clean molybdenum (110) surface, bis(cyclopentadienyl)dihydridomolybdenum adsorbed on a full inhibitor layer of acetylacetone (enol) (bound by Hacac → C5H7O2* + ½ H2; 3.3 per nm²), less one molecule per cell,, 10 Pa gas pressure, 1.54 nm² cell; transition-state theory on rev-vdW-DF2//r2SCAN+rVV10 (remark: not checked against measurements; with estimated vibrations); log10(θ) at adsorption-desorption equilibrium for the intact molecule, 250 °C, reactions ignored -7.3
β-Si3N4(0001) with 6.0 OH and 6.0 NH per nm², (1-ethyl-1,4-cyclohexadiene)(ethylbenzene)ruthenium adsorbed, 1.50 nm² cell, gas at 10 Pa; transition-state theory on HSE06-D3(BJ)//r2SCAN+rVV10 (remark: not checked against measurements; the slab has a lower form); log10(θ) at adsorption-desorption equilibrium for the intact molecule, 250 °C, reactions ignored -6.2
clean TiN(100), tricarbonyl(trimethylenemethane)ruthenium adsorbed on a full inhibitor layer of trimethoxy(propyl)silane (bound by Si(nPr)(OMe)3 → SiC5H13O2* + CH3O*; 1.7 per nm²), less one molecule per cell,, 10 Pa gas pressure, 1.78 nm² cell; transition-state theory on rev-vdW-DF2//r2SCAN+rVV10 (remark: not checked against measurements; with estimated vibrations); log10(θ) at adsorption-desorption equilibrium for the intact molecule, 250 °C, reactions ignored -3.8
clean tungsten (110) surface, HfCl4 adsorbed on a full inhibitor layer of pyrrole (bound by pyrrole → C4H4N* + ½ H2; 4.7 per nm²), 10 Pa gas pressure, 1.48 nm² cell; transition-state theory on r2SCAN+rVV10 (remark: not checked against measurements; with estimated vibrations); log10(θ) at adsorption-desorption equilibrium for the intact molecule, 250 °C, reactions ignored -7.2
SiO2(101) (α-cristobalite, 4.9 single SiOH/nm²), MoCl5 adsorbed, 10 Pa gas pressure, 1.63 nm² cell; transition-state theory on optB88-vdW//r2SCAN+rVV10 (remark: not checked against measurements; includes a surface proton's move); log10(θ) at adsorption-desorption equilibrium for the intact molecule, 250 °C, reactions ignored -4.5
amorphous TiO2 with 4.1 OH per nm², dimethylbis(methylcyclopentadienyl)hafnium adsorbed, 1.46 nm² cell, gas at 10 Pa; transition-state theory on r2SCAN+rVV10 (remark: not checked against measurements; one patch of a glass that a learned potential made); log10(θ) at adsorption-desorption equilibrium for the intact molecule, 250 °C, reactions ignored -3.6
non-crystalline Al2O3 with 7.2 surface OH groups per square nanometer, bis(tert-butylimido)bis(dimethylamido)molybdenum adsorbed on a full inhibitor layer of aniline (bound by aniline + OH* → C6H6N* + H2O; 4.5 per nm²), less one molecule per cell,, 10 Pa gas pressure, 1.11 nm² cell; transition-state theory on r2SCAN+rVV10 (remark: not checked against measurements; crowded by its periodic images; one patch of a glass that a learned potential made; the slab has a lower form; with estimated vibrations); log10(θ) at adsorption-desorption equilibrium for the intact molecule, 250 °C, reactions ignored -8.4
clean ruthenium (0001) surface, tricarbonyl(2,3-dimethylbutadiene)ruthenium adsorbed on a full inhibitor layer of butylphosphonic acid (bound by BuPO3H2 → PC4H10O3* + ½ H2; 5.7 per nm²), less one molecule per cell,, 10 Pa gas pressure, 1.57 nm² cell; transition-state theory on r2SCAN+rVV10 (remark: not checked against measurements; the reference layer relaxed to a lower form; with estimated vibrations); log10(θ) at adsorption-desorption equilibrium for the intact molecule, 250 °C, reactions ignored -11.1
wurtzite CoO(0001) with 5.7 bridging OH per nm² (a model of cobalt's native oxide), tetrakis(ethylmethylamido)hafnium adsorbed, 1.40 nm² cell, gas at 10 Pa; transition-state theory on optB88-vdW//r2SCAN+rVV10 (remark: not checked against measurements; includes a rearrangement of the surface; this method nearly closes the oxide's gap); log10(θ) at adsorption-desorption equilibrium for the intact molecule, 250 °C, reactions ignored -0.1
clean copper (111) surface, methoxo(methyl)bis(methylcyclopentadienyl)hafnium adsorbed on a full inhibitor layer of acetylacetone (enol) (bound by Hacac → C5H7O2* + ½ H2; 2.7 per nm²), less one molecule per cell,, 10 Pa gas pressure, 1.48 nm² cell; transition-state theory on rev-vdW-DF2//r2SCAN+rVV10 (remark: not checked against measurements; with estimated vibrations); log10(θ) at adsorption-desorption equilibrium for the intact molecule, 250 °C, reactions ignored -6.4
hydroxylated monoclinic ZrO2(-111), with 4.5 bridging OH per nm², tetrakis(dimethylamido)hafnium adsorbed on a full inhibitor layer of (dimethylamino)trimethylsilane (bound by SiMe3(NMe2) + H* → SiC3H9* + C2H7N; 3.0 per nm²), less one molecule per cell,, 1.33 nm² cell, gas at 10 Pa; transition-state theory on rev-vdW-DF2//r2SCAN+rVV10 (remark: not checked against measurements; with estimated vibrations); log10(θ) at adsorption-desorption equilibrium for the intact molecule, 250 °C, reactions ignored -15.1
amorphous WO3 surface bearing 4.1 OH groups per square nanometer, a model of the native oxide on W metal, MoCl5 adsorbed on a full inhibitor layer of bis(dimethylamino)dimethylsilane (bound by SiMe2(NMe2)2 + 2 H* → SiC4H13N* + C2H7N; 2.0 per nm²), 10 Pa gas pressure, 1.46 nm² cell; transition-state theory on optB88-vdW//r2SCAN+rVV10 (remark: not checked against measurements; one patch of a glass that a learned potential made; other bonds change too; with estimated vibrations); log10(θ) at adsorption-desorption equilibrium for the intact molecule, 400 °C, reactions ignored -7.2